We ran ωB97M-V/C-PCM//B3LYP-D4 on the HF-aided B-O hydrolysis step in the aqueous etching of borosilicate glass (cluster model B(OH)2-OSi(OH)3) (microsolvated by 3 extra waters, 1 mol/L etchant, associative route) (remark: this method missed its lab check) and found that its free energy of the adduct intermediate relative to the isolated reactants at 25 °C is 41.3 kJ mol⁻¹.